Relaxed structures from a DFT study of a Si vacancy near the interface of pseudomorphic Ge on Si(001)

They can include metastable forms and reference structures, such as a clean host or a free molecule. Learned potentials proposed many of the starting structures, and made any amorphous part.

A periodic cell (Ge120Si119, charge -3, net moment 1 μB), relaxed in r2SCAN:
239
Lattice="12.174 0 0 0 12.174 0 0 0 33.8162" pbc="T T T"
Ge 7.919 0.588 0.698
Ge 11.573 1.807 0.699
Ge 3.055 3.022 0.696
Ge 6.705 4.24 0.694
Ge 10.356 5.458 0.696
Ge 1.835 6.674 0.696
Ge 5.484 7.891 0.695
Ge 9.135 9.108 0.695
Ge 0.615 10.328 0.699
Ge 4.267 11.545 0.698
Ge 3.657 1.199 2.169
Ge 7.309 2.417 2.167
Ge 10.962 3.635 2.168
Ge 2.442 4.851 2.167
Ge 6.093 6.069 2.166
Ge 9.744 7.286 2.166
Ge 1.223 8.503 2.167
Ge 4.874 9.72 2.166
Ge 8.525 10.937 2.166
Ge 0.004 12.157 2.169
Ge 1.827 0.603 3.631
Ge 5.48 1.82 3.631
Ge 9.132 3.037 3.629
Ge 0.611 4.255 3.628
Ge 4.264 5.471 3.628
Ge 7.915 6.689 3.629
Ge 11.567 7.907 3.629
Ge 3.045 9.124 3.629
Ge 6.696 10.341 3.629
Ge 10.348 11.558 3.629
Ge 9.738 1.213 5.094
Ge 1.216 2.431 5.095
Ge 4.868 3.648 5.095
Ge 8.521 4.865 5.094
Ge 0 6.083 5.093
Ge 3.653 7.3 5.093
Ge 7.306 8.518 5.094
Ge 10.958 9.736 5.094
Ge 2.435 10.952 5.094
Ge 6.087 12.169 5.095
Ge 7.91 0.615 6.56
Ge 11.56 1.833 6.561
Ge 3.037 3.051 6.56
Ge 6.692 4.266 6.559
Ge 10.345 5.484 6.559
Ge 1.823 6.702 6.557
Ge 5.476 7.919 6.557
Ge 9.129 9.139 6.56
Ge 0.606 10.356 6.56
Ge 4.257 11.573 6.56
Ge 12.17 0.011 8.027
Ge 3.645 1.228 8.026
Ge 7.298 2.443 8.026
Ge 10.949 3.661 8.027
Ge 2.425 4.879 8.026
Ge 6.082 6.095 8.023
Ge 9.736 7.314 8.024
Ge 1.214 8.53 8.024
Ge 4.866 9.747 8.023
Ge 8.521 10.968 8.027
Ge 1.817 0.633 9.494
Ge 5.467 1.848 9.49
Ge 9.12 3.062 9.492
Ge 0.596 4.284 9.494
Ge 4.251 5.497 9.486
Ge 7.905 6.714 9.486
Ge 11.559 7.932 9.488
Ge 3.037 9.15 9.487
Ge 6.689 10.366 9.486
Ge 10.343 11.588 9.495
Ge 6.075 0.02 10.949
Ge 9.736 1.245 10.963
Ge 1.208 2.463 10.962
Ge 4.856 3.678 10.956
Ge 8.508 4.892 10.955
Ge 12.157 6.112 10.963
Ge 3.643 7.325 10.951
Ge 7.296 8.541 10.952
Ge 10.951 9.759 10.955
Ge 2.427 10.978 10.953
Ge 7.898 0.635 12.412
Ge 11.558 1.872 12.435
Ge 3.031 3.082 12.429
Ge 6.677 4.301 12.421
Ge 10.323 5.513 12.428
Ge 1.815 6.728 12.418
Ge 5.465 7.945 12.415
Ge 9.122 9.153 12.415
Ge 0.6 10.38 12.42
Ge 4.25 11.595 12.418
Ge 12.168 0.036 13.884
Ge 3.64 1.249 13.882
Ge 7.291 2.469 13.867
Ge 10.955 3.708 13.905
Ge 2.426 4.916 13.898
Ge 6.065 6.128 13.893
Ge 9.704 7.335 13.901
Ge 1.208 8.554 13.884
Ge 4.851 9.768 13.883
Ge 8.507 10.981 13.87
Ge 5.47 1.868 15.334
Ge 9.109 3.085 15.333
Ge 11.551 7.938 15.335
Ge 6.684 10.376 15.336
Ge 10.331 11.595 15.327
Ge 1.819 0.644 15.351
Ge 0.607 4.34 15.38
Ge 4.24 5.55 15.371
Ge 7.864 6.756 15.379
Ge 3.026 9.174 15.354
Ge 6.074 0.032 16.788
Ge 9.729 1.254 16.787
Ge 1.215 2.486 16.807
Ge 4.857 3.699 16.796
Ge 8.501 4.908 16.805
Ge 10.939 9.765 16.782
Ge 2.419 10.995 16.829
Ge 0.026 6.183 16.874
Ge 3.624 7.374 16.864
Ge 7.217 8.579 16.871
Si 7.905 0.637 18.189
Si 11.557 1.85 18.189
Si 3.036 3.117 18.213
Si 6.666 4.321 18.216
Si 10.339 5.506 18.198
Si 9.115 9.153 18.188
Si 0.576 10.353 18.209
Si 4.271 11.606 18.214
Si 1.819 6.874 18.345
Si 5.367 8.064 18.342
Si 0.021 0.028 19.527
Si 3.619 1.26 19.533
Si 7.283 2.467 19.544
Si 10.957 3.67 19.541
Si 9.719 7.32 19.545
Si 8.528 10.978 19.54
Si 2.426 4.952 19.57
Si 6.029 6.158 19.572
Si 1.295 8.751 19.778
Si 4.663 9.886 19.776
Si 1.927 0.325 20.881
Si 5.452 1.861 20.898
Si 9.132 3.041 20.893
Si 0.636 4.193 20.904
Si 7.891 6.717 20.903
Si 11.565 7.901 20.878
Si 6.686 10.386 20.874
Si 10.377 11.545 20.885
Si 4.196 5.65 20.965
Si 2.733 10.062 21.595
Si 9.757 1.196 22.236
Si 1.279 2.269 22.176
Si 4.84 3.724 22.235
Si 8.518 4.871 22.245
Si 0.023 6.056 22.241
Si 6.086 0.012 22.258
Si 3.548 7.596 22.264
Si 7.273 8.543 22.253
Si 10.964 9.701 22.261
Si 0.806 10.204 23.374
Si 4.188 11.34 23.373
Si 7.931 0.59 23.593
Si 11.62 1.757 23.566
Si 3.05 2.964 23.569
Si 6.695 4.24 23.597
Si 10.367 5.446 23.591
Si 1.857 6.654 23.606
Si 5.458 7.881 23.612
Si 9.125 9.107 23.595
Si 3.659 1.048 24.808
Si 0.102 12.032 24.813
Si 7.313 2.403 24.945
Si 10.984 3.593 24.925
Si 2.442 4.797 24.931
Si 1.209 8.478 24.935
Si 4.9 9.725 24.941
Si 6.097 6.059 24.955
Si 9.747 7.273 24.951
Si 8.537 10.93 24.953
Si 1.854 0.537 26.24
Si 5.458 1.731 26.234
Si 10.426 11.505 26.237
Si 9.154 2.999 26.293
Si 0.622 4.209 26.301
Si 4.266 5.422 26.295
Si 7.927 6.654 26.312
Si 11.578 7.874 26.311
Si 3.058 9.087 26.279
Si 6.715 10.314 26.315
Si 9.786 1.155 27.623
Si 1.239 2.362 27.626
Si 4.873 3.571 27.621
Si 3.661 7.261 27.649
Si 2.452 10.909 27.644
Si 8.545 4.822 27.662
Si 0.011 6.04 27.661
Si 7.322 8.484 27.669
Si 10.972 9.702 27.659
Si 6.104 12.138 27.659
Si 7.947 0.568 28.999
Si 11.591 1.777 29.005
Si 3.054 2.989 29.002
Si 6.702 4.199 28.996
Si 10.364 5.435 29.029
Si 1.84 6.655 29.018
Si 5.487 7.869 29.016
Si 9.148 9.096 29.026
Si 0.628 10.31 29.016
Si 4.273 11.524 29.015
Si 3.665 1.176 30.381
Si 7.33 2.39 30.372
Si 10.977 3.604 30.378
Si 2.449 4.822 30.371
Si 6.097 6.034 30.367
Si 9.755 7.267 30.386
Si 1.23 8.484 30.382
Si 4.88 9.699 30.381
Si 8.534 10.923 30.383
Si 0.015 12.134 30.383
Si 1.838 0.577 31.749
Si 5.496 1.791 31.739
Si 9.147 3.01 31.744
Si 0.624 4.225 31.745
Si 4.272 5.44 31.74
Si 7.92 6.658 31.739
Si 3.054 9.098 31.748
Si 6.705 10.317 31.745
Si 10.359 11.535 31.748
Si 11.579 7.882 31.75
Si 9.749 1.188 33.107
Si 1.23 2.404 33.107
Si 4.884 3.619 33.1
Si 8.535 4.839 33.101
Si 0.013 6.055 33.103
Si 3.663 7.27 33.1
Si 7.312 8.488 33.099
Si 10.966 9.71 33.107
Si 2.444 10.926 33.107
Si 6.096 12.144 33.105

A periodic cell (Ge120Si119, charge -2), relaxed in r2SCAN:
239
Lattice="12.174 0 0 0 12.174 0 0 0 33.8162" pbc="T T T"
Ge 7.892 0.6 0.702
Ge 11.542 1.816 0.698
Ge 3.024 3.037 0.702
Ge 6.676 4.254 0.702
Ge 10.327 5.468 0.696
Ge 1.802 6.691 0.694
Ge 5.458 7.907 0.7
Ge 9.106 9.118 0.693
Ge 0.583 10.34 0.695
Ge 4.239 11.559 0.702
Ge 3.641 1.214 2.17
Ge 7.294 2.43 2.169
Ge 10.945 3.647 2.166
Ge 2.421 4.869 2.166
Ge 6.075 6.084 2.169
Ge 9.727 7.298 2.165
Ge 1.204 8.519 2.165
Ge 4.858 9.736 2.169
Ge 8.508 10.948 2.166
Ge 12.16 12.168 2.167
Ge 1.816 0.605 3.629
Ge 5.47 1.824 3.632
Ge 9.122 3.041 3.63
Ge 0.6 4.258 3.629
Ge 4.25 5.477 3.63
Ge 7.904 6.694 3.631
Ge 11.555 7.909 3.628
Ge 3.033 9.128 3.629
Ge 6.686 10.345 3.632
Ge 10.337 11.56 3.628
Ge 6.088 0.001 5.097
Ge 9.739 1.217 5.094
Ge 1.218 2.435 5.095
Ge 4.87 3.654 5.095
Ge 8.522 4.87 5.096
Ge 0 6.087 5.095
Ge 3.651 7.306 5.096
Ge 7.305 8.523 5.097
Ge 10.956 9.738 5.094
Ge 2.435 10.957 5.095
Ge 7.917 0.612 6.56
Ge 11.568 1.828 6.558
Ge 3.047 3.044 6.559
Ge 6.699 4.264 6.561
Ge 10.351 5.48 6.559
Ge 1.829 6.696 6.56
Ge 5.481 7.915 6.56
Ge 9.133 9.134 6.561
Ge 0.611 10.349 6.558
Ge 4.264 11.567 6.56
Ge 0.013 0.005 8.024
Ge 3.666 1.223 8.027
Ge 7.317 2.441 8.027
Ge 10.968 3.657 8.025
Ge 2.449 4.873 8.025
Ge 6.099 6.093 8.027
Ge 9.75 7.309 8.025
Ge 1.228 8.526 8.024
Ge 4.883 9.745 8.026
Ge 8.536 10.965 8.027
Ge 1.841 0.614 9.488
Ge 5.495 1.832 9.492
Ge 9.146 3.052 9.492
Ge 0.624 4.266 9.488
Ge 4.278 5.481 9.492
Ge 7.928 6.704 9.491
Ge 11.578 7.92 9.488
Ge 3.057 9.136 9.487
Ge 6.713 10.356 9.491
Ge 10.364 11.577 9.491
Ge 6.115 0.01 10.96
Ge 9.768 1.232 10.961
Ge 1.241 2.443 10.955
Ge 4.897 3.659 10.961
Ge 8.545 4.882 10.958
Ge 0.023 6.096 10.952
Ge 3.674 7.313 10.952
Ge 7.331 8.534 10.957
Ge 10.98 9.751 10.952
Ge 2.459 10.965 10.953
Ge 7.946 0.619 12.426
Ge 11.596 1.845 12.429
Ge 3.069 3.051 12.419
Ge 6.728 4.267 12.427
Ge 10.375 5.493 12.42
Ge 1.85 6.706 12.417
Ge 5.503 7.926 12.413
Ge 9.16 9.146 12.422
Ge 0.634 10.359 12.415
Ge 4.288 11.575 12.417
Ge 0.037 0.012 13.883
Ge 3.688 1.228 13.884
Ge 7.354 2.445 13.898
Ge 10.997 3.68 13.895
Ge 2.463 4.882 13.881
Ge 6.118 6.104 13.877
Ge 9.783 7.325 13.886
Ge 1.253 8.537 13.881
Ge 4.903 9.752 13.882
Ge 8.564 10.971 13.895
Ge 1.863 0.62 15.345
Ge 5.519 1.835 15.346
Ge 4.29 5.495 15.335
Ge 7.951 6.713 15.33
Ge 3.076 9.151 15.345
Ge 6.731 10.361 15.344
Ge 9.189 3.047 15.367
Ge 0.646 4.299 15.365
Ge 11.611 7.937 15.356
Ge 10.399 11.576 15.36
Ge 6.127 0.01 16.818
Ge 9.82 1.222 16.846
Ge 1.25 2.452 16.804
Ge 4.905 3.671 16.798
Ge 8.566 4.895 16.8
Ge 0.066 6.14 16.849
Ge 3.687 7.321 16.805
Ge 7.35 8.534 16.804
Ge 11.03 9.762 16.84
Ge 2.482 10.976 16.822
Si 7.968 0.614 18.214
Si 3.074 3.062 18.194
Si 6.737 4.277 18.196
Si 10.391 5.505 18.213
Si 5.516 7.927 18.198
Si 9.181 9.146 18.207
Si 4.304 11.583 18.233
Si 11.662 1.807 18.275
Si 1.89 6.782 18.278
Si 0.683 10.379 18.271
Si 7.334 2.447 19.549
Si 3.663 1.251 19.566
Si 10.99 3.665 19.555
Si 2.464 4.889 19.55
Si 6.122 6.099 19.553
Si 9.803 7.336 19.578
Si 4.915 9.734 19.57
Si 8.597 10.966 19.573
Si 0.175 0.013 19.696
Si 1.367 8.634 19.699
Si 5.51 1.809 20.893
Si 9.154 3.045 20.906
Si 0.628 4.284 20.91
Si 4.288 5.476 20.91
Si 7.95 6.719 20.913
Si 11.64 7.973 20.941
Si 6.74 10.379 20.898
Si 10.433 11.575 20.934
Si 2.054 0.533 21.137
Si 3.197 9.339 21.142
Si 1.209 2.438 22.24
Si 3.697 7.318 22.246
Si 5.802 12.073 22.241
Si 9.675 1.191 22.267
Si 4.853 3.626 22.252
Si 8.525 4.87 22.259
Si 0.025 6.11 22.269
Si 7.343 8.549 22.267
Si 11.133 9.808 22.332
Si 3.358 11.266 22.942
Si 7.747 0.545 23.538
Si 11.535 1.803 23.603
Si 3.008 3.035 23.625
Si 6.68 4.243 23.601
Si 10.353 5.482 23.611
Si 1.852 6.727 23.619
Si 5.496 7.915 23.631
Si 9.204 9.161 23.603
Si 0.904 10.454 23.628
Si 3.508 1.017 24.735
Si 4.653 9.818 24.739
Si 7.239 2.379 24.929
Si 8.445 10.951 24.936
Si 10.928 3.633 24.956
Si 2.416 4.877 24.961
Si 6.076 6.069 24.961
Si 9.724 7.307 24.964
Si 1.195 8.544 24.977
Si 12.138 12.147 24.972
Si 5.34 1.72 26.175
Si 6.532 10.34 26.178
Si 1.787 0.618 26.301
Si 9.075 3.015 26.291
Si 0.582 4.253 26.316
Si 4.24 5.463 26.319
Si 7.888 6.687 26.313
Si 11.545 7.905 26.319
Si 3.039 9.102 26.306
Si 10.281 11.559 26.295
Si 4.816 3.574 27.601
Si 7.219 8.544 27.603
Si 2.4 10.944 27.645
Si 6.023 12.148 27.607
Si 9.697 1.206 27.667
Si 1.187 2.425 27.677
Si 8.486 4.846 27.661
Si 12.141 6.075 27.677
Si 3.628 7.289 27.681
Si 10.909 9.737 27.66
Si 7.85 0.59 28.993
Si 11.527 1.817 29.026
Si 3.015 3.031 29.025
Si 6.64 4.215 28.986
Si 10.311 5.458 29.028
Si 1.798 6.681 29.034
Si 5.451 7.9 29.026
Si 9.061 9.129 28.988
Si 0.575 10.342 29.014
Si 4.222 11.551 29.011
Si 3.625 1.202 30.384
Si 7.265 2.414 30.373
Si 10.924 3.638 30.395
Si 2.411 4.856 30.392
Si 6.055 6.056 30.364
Si 9.689 7.301 30.363
Si 1.183 8.516 30.383
Si 4.839 9.731 30.382
Si 8.477 10.949 30.369
Si 12.143 12.164 30.384
Si 1.798 0.599 31.749
Si 9.093 3.027 31.745
Si 7.879 6.673 31.737
Si 11.524 7.906 31.734
Si 3.014 9.123 31.747
Si 6.664 10.338 31.748
Si 10.311 11.555 31.738
Si 5.448 1.815 31.75
Si 0.583 4.248 31.753
Si 4.237 5.469 31.75
Si 9.713 1.206 33.105
Si 1.196 2.425 33.112
Si 4.849 3.644 33.11
Si 8.497 4.857 33.105
Si 12.146 6.083 33.1
Si 3.631 7.299 33.107
Si 7.277 8.506 33.099
Si 10.927 9.731 33.1
Si 2.411 10.949 33.109
Si 6.064 12.165 33.11

A periodic cell (Ge120Si119, charge -1, net moment 1 μB), relaxed in r2SCAN:
239
Lattice="12.174 0 0 0 12.174 0 0 0 33.8162" pbc="T T T"
Ge 7.912 0.611 0.708
Ge 11.563 1.828 0.708
Ge 3.042 3.046 0.708
Ge 6.694 4.263 0.708
Ge 10.345 5.48 0.707
Ge 1.823 6.698 0.708
Ge 5.476 7.915 0.708
Ge 9.128 9.132 0.708
Ge 0.606 10.35 0.708
Ge 4.26 11.567 0.708
Ge 12.172 0.002 2.174
Ge 3.651 1.22 2.174
Ge 7.303 2.437 2.174
Ge 10.955 3.654 2.174
Ge 2.433 4.872 2.174
Ge 6.085 6.089 2.174
Ge 9.737 7.306 2.174
Ge 1.215 8.524 2.174
Ge 4.868 9.741 2.174
Ge 8.52 10.958 2.174
Ge 1.825 0.61 3.633
Ge 5.477 1.827 3.633
Ge 9.129 3.045 3.634
Ge 0.607 4.262 3.633
Ge 4.259 5.48 3.633
Ge 7.912 6.697 3.634
Ge 11.564 7.914 3.634
Ge 3.042 9.132 3.633
Ge 6.695 10.349 3.634
Ge 10.346 11.566 3.633
Ge 6.086 0.001 5.096
Ge 9.738 1.218 5.096
Ge 1.216 2.436 5.096
Ge 4.869 3.653 5.096
Ge 8.521 4.87 5.096
Ge -0.001 6.088 5.096
Ge 3.651 7.306 5.096
Ge 7.303 8.523 5.096
Ge 10.955 9.74 5.096
Ge 2.434 10.958 5.096
Ge 7.912 0.609 6.558
Ge 11.564 1.826 6.557
Ge 3.043 3.044 6.557
Ge 6.695 4.261 6.557
Ge 10.347 5.479 6.557
Ge 1.825 6.696 6.557
Ge 5.478 7.913 6.558
Ge 9.13 9.131 6.558
Ge 0.608 10.348 6.557
Ge 4.26 11.565 6.557
Ge -0.001 0 8.02
Ge 3.652 1.218 8.02
Ge 7.304 2.435 8.02
Ge 10.956 3.652 8.02
Ge 2.435 4.87 8.02
Ge 6.087 6.087 8.021
Ge 9.739 7.304 8.02
Ge 1.217 8.522 8.02
Ge 4.869 9.739 8.02
Ge 8.521 10.956 8.021
Ge 1.826 0.608 9.481
Ge 5.478 1.825 9.481
Ge 9.13 3.043 9.482
Ge 0.609 4.26 9.48
Ge 4.261 5.477 9.482
Ge 7.913 6.695 9.482
Ge 11.565 7.913 9.482
Ge 3.043 9.129 9.482
Ge 6.695 10.347 9.482
Ge 10.347 11.565 9.481
Ge 6.087 -0.001 10.944
Ge 9.739 1.217 10.944
Ge 1.218 2.434 10.944
Ge 4.871 3.651 10.945
Ge 8.522 4.869 10.946
Ge 0.001 6.086 10.944
Ge 3.652 7.303 10.945
Ge 7.304 8.52 10.945
Ge 10.956 9.739 10.944
Ge 2.435 10.956 10.943
Ge 7.913 0.608 12.406
Ge 11.566 1.825 12.405
Ge 3.044 3.042 12.405
Ge 6.697 4.258 12.407
Ge 10.35 5.476 12.406
Ge 1.826 6.694 12.406
Ge 5.477 7.91 12.407
Ge 9.13 9.131 12.406
Ge 0.608 10.347 12.404
Ge 4.261 11.564 12.405
Ge 0.002 -0.001 13.867
Ge 3.652 1.215 13.868
Ge 7.308 2.433 13.871
Ge 10.959 3.65 13.869
Ge 2.435 4.867 13.869
Ge 6.084 6.082 13.871
Ge 9.741 7.304 13.867
Ge 1.217 8.521 13.867
Ge 4.869 9.737 13.867
Ge 8.522 10.957 13.87
Ge 1.828 0.605 15.328
Ge 5.478 1.825 15.327
Ge 9.138 3.037 15.331
Ge 0.612 4.255 15.331
Ge 4.258 5.47 15.334
Ge 7.914 6.693 15.323
Ge 11.566 7.914 15.328
Ge 3.042 9.131 15.326
Ge 6.694 10.348 15.327
Ge 10.35 11.564 15.327
Ge 6.081 -0.001 16.794
Ge 9.755 1.212 16.802
Ge 1.219 2.428 16.799
Ge 4.858 3.639 16.803
Ge 8.523 4.867 16.788
Ge 0.005 6.087 16.791
Ge 3.651 7.304 16.791
Ge 7.303 8.52 16.788
Ge 10.964 9.743 16.795
Ge 2.436 10.954 16.797
Si 7.915 0.607 18.189
Si 11.587 1.802 18.219
Si 3.038 3.012 18.22
Si 6.693 4.258 18.19
Si 10.351 5.475 18.192
Si 1.829 6.701 18.201
Si 5.473 7.919 18.195
Si 9.131 9.132 18.189
Si 0.612 10.355 18.208
Si 4.255 11.572 18.207
Si 7.297 2.431 19.545
Si 10.962 3.645 19.544
Si 2.433 4.863 19.546
Si 6.085 6.089 19.542
Si 9.747 7.307 19.544
Si 8.524 10.958 19.547
Si 3.601 1.177 19.608
Si 1.234 8.536 19.565
Si 4.856 9.743 19.559
Si 0.06 12.17 19.607
Si 5.468 1.811 20.898
Si 9.129 3.038 20.899
Si 0.614 4.241 20.908
Si 4.259 5.479 20.902
Si 7.915 6.7 20.898
Si 11.572 7.925 20.906
Si 3.043 9.159 20.93
Si 6.69 10.357 20.902
Si 10.36 11.56 20.898
Si 1.879 0.438 21.072
Si 1.226 2.385 22.239
Si 3.652 7.322 22.25
Si 9.73 1.209 22.256
Si 4.861 3.643 22.254
Si 8.521 4.87 22.253
Si 0.008 6.086 22.252
Si 7.314 8.532 22.254
Si 11.024 9.768 22.274
Si 6.016 12.154 22.272
Si 0.778 10.435 23.482
Si 4.074 11.523 23.477
Si 7.881 0.601 23.597
Si 11.565 1.824 23.61
Si 3.028 3.039 23.611
Si 6.689 4.263 23.607
Si 10.351 5.484 23.608
Si 1.829 6.714 23.612
Si 5.478 7.929 23.61
Si 9.159 9.146 23.598
Si 3.637 1.176 24.919
Si 1.224 8.59 24.908
Si 4.827 9.787 24.91
Si 0.022 12.149 24.924
Si 7.294 2.43 24.961
Si 10.953 3.652 24.963
Si 2.431 4.877 24.96
Si 6.085 6.097 24.962
Si 9.745 7.317 24.961
Si 8.518 10.96 24.958
Si 1.819 0.614 26.308
Si 5.455 1.813 26.298
Si 9.124 3.045 26.319
Si 0.606 4.267 26.322
Si 4.258 5.483 26.321
Si 7.915 6.704 26.318
Si 11.586 7.938 26.294
Si 3.042 9.137 26.303
Si 6.67 10.354 26.291
Si 10.36 11.569 26.299
Si 6.081 0.001 27.668
Si 9.742 1.216 27.671
Si 1.216 2.436 27.676
Si 4.863 3.646 27.668
Si 8.519 4.874 27.678
Si 0.001 6.105 27.667
Si 3.648 7.315 27.672
Si 7.292 8.534 27.666
Si 10.956 9.746 27.669
Si 2.432 10.962 27.669
Si 7.91 0.61 29.029
Si 11.563 1.83 29.037
Si 3.04 3.046 29.037
Si 6.69 4.261 29.033
Si 10.349 5.488 29.032
Si 1.825 6.702 29.035
Si 5.474 7.918 29.035
Si 9.125 9.137 29.027
Si 0.607 10.353 29.034
Si 4.256 11.568 29.034
Si 12.172 0.004 30.398
Si 3.651 1.22 30.398
Si 7.303 2.436 30.395
Si 10.955 3.659 30.395
Si 2.432 4.874 30.397
Si 6.083 6.089 30.395
Si 9.734 7.311 30.393
Si 1.214 8.527 30.398
Si 4.867 9.744 30.398
Si 8.519 10.96 30.394
Si 1.824 0.612 31.762
Si 5.477 1.829 31.76
Si 9.129 3.047 31.758
Si 0.607 4.264 31.76
Si 4.258 5.482 31.761
Si 7.91 6.698 31.758
Si 11.561 7.917 31.759
Si 3.041 9.134 31.762
Si 6.694 10.351 31.76
Si 10.345 11.568 31.76
Si 6.086 0.003 33.118
Si 9.737 1.221 33.117
Si 1.216 2.438 33.118
Si 4.868 3.655 33.118
Si 8.519 4.872 33.117
Si 12.171 6.091 33.117
Si 3.65 7.307 33.119
Si 7.302 8.524 33.117
Si 10.954 9.742 33.118
Si 2.433 10.959 33.12
